Within r2SCAN+rVV10, the reaction SiMe3(NMe2) → SiMe3* + NMe2* (SiMe3(NMe2) = (dimethylamino)trimethylsilane) on bare Cu(100) surface (1.01 nm² supercell) is found to have a dTS(Si–N) of the bond cleaved in the reaction of 2.33 Å and a lower limit on the imaginary-mode wavenumber at the TS of 189 1/cm.